Computed values

## LaPd₅Si [P4/mmm, #123]
r²SCAN, with faces that a learned potential relaxed and DFT didn't results
5 nm particle formation energy from slabs optimized with a machine learning potential rather than DFT: -0.525 eV/atom

## Sr₂IrO₄ [P6̄2m, #189]
r²SCAN, with faces that a learned potential relaxed and DFT didn't results
5 nm particle formation energy from slabs optimized with a machine learning potential rather than DFT: -1.993 eV/atom

## KGaO2 [I-42d], face: (0 0 1)
r²SCAN, with faces that a learned potential relaxed and DFT didn't results
5 nm particle formation energy from slabs optimized with a machine learning potential rather than DFT: -1.909 eV/atom

## ZrSn₂Se₄ [Pnma, #62]
rev-vdW-DF2, with faces that a learned potential relaxed and DFT didn't results
5 nm particle formation energy from slabs optimized with a machine learning potential rather than DFT: -0.728 eV/atom

## LaInSb [P4/nmm]
r²SCAN+rVV10, with faces that a learned potential relaxed and DFT didn't results
5 nm particle formation energy from slabs optimized with a machine learning potential rather than DFT: -0.800 eV/atom

## La₄C₉ [I4̄3d, #220]
r²SCAN, with faces that a learned potential relaxed and DFT didn't results
5 nm particle formation energy from slabs optimized with a machine learning potential rather than DFT: -0.118 eV/atom

## Hf₄GaC₃ [R3̄m, #166]
r²SCAN, with faces that a learned potential relaxed and DFT didn't results
5 nm particle formation energy from slabs optimized with a machine learning potential rather than DFT: -0.715 eV/atom

## HgZn₃S₄ [P4̄3m, #215]
r²SCAN+rVV10, with faces that a learned potential relaxed and DFT didn't results
5 nm particle formation energy from slabs optimized with a machine learning potential rather than DFT: -0.665 eV/atom

## ScZr₂Cu₂ [I4/mmm, #139]
PBEsol, with faces that a learned potential relaxed and DFT didn't results
5 nm particle formation energy from slabs optimized with a machine learning potential rather than DFT: 0.085 eV/atom

## Pb₄Fe₃O₈Cl [P4/mbm, #127]
r²SCAN+U, with faces that a learned potential relaxed and DFT didn't results
5 nm particle formation energy from slabs optimized with a machine learning potential rather than DFT: -1.426 eV/atom

## Cu₃In₅As₂Se₆ [I4̄3m, #217]
r²SCAN+rVV10, with faces that a learned potential relaxed and DFT didn't results
5 nm particle formation energy from slabs optimized with a machine learning potential rather than DFT: -0.365 eV/atom

## hexagonal Mg₃BN₃
r²SCAN, with faces that a learned potential relaxed and DFT didn't results
5 nm particle formation energy from slabs optimized with a machine learning potential rather than DFT: -0.907 eV/atom

## Nb₄CuGe₃ [I4/mcm, #140], face: (0 0 1)
r²SCAN, with faces that a learned potential relaxed and DFT didn't results
5 nm particle formation energy from slabs optimized with a machine learning potential rather than DFT: -0.158 eV/atom

## RuO₂ [I4/m, #87]
r²SCAN, with faces that a learned potential relaxed and DFT didn't results
5 nm particle formation energy from slabs optimized with a machine learning potential rather than DFT: -0.932 eV/atom

## GeTa₂O₆ [C2/c, #15]
PBEsol, with faces that a learned potential relaxed and DFT didn't results
5 nm particle formation energy from slabs optimized with a machine learning potential rather than DFT: -2.445 eV/atom

## KNa2PO4 [I-42m]
r²SCAN, with faces that a learned potential relaxed and DFT didn't results
5 nm particle formation energy from slabs optimized with a machine learning potential rather than DFT: -2.317 eV/atom